Calculated properties

one F atom replacing one O atom in a-InGaZnO<sub>4</sub> cooled at a rate of 3 K ps⁻¹ (nearest neighbors of the original O atom: Ga (1.85 Å), Zn (1.97 Å), Zn (2.14 Å), In (2.21 Å)) was studied in DD-PBE0 (remark: a learned potential made the glass; not checked against measurements; one site in one model), where its reaction energy of filling the O vacancy (negative if favourable) (from ½F2, charge 0 when empty and +1 when filled, Fermi level at the conduction band minimum) equals -4.22 eV and its reaction energy of filling the O vacancy (negative if favourable) (from ½F2, charge +2 when empty and +1 when filled, Fermi level at the conduction band minimum) equals -5.12 eV.